optB88-vdW run on monoclinic TiNi2Pt2 in C2/m (remark: doubtful: it includes the strain energy of another functional's geometry) finished: ΔE_mix vs. I4/m TiNi4 and I4/m TiPt4 = -64.52 meV per atom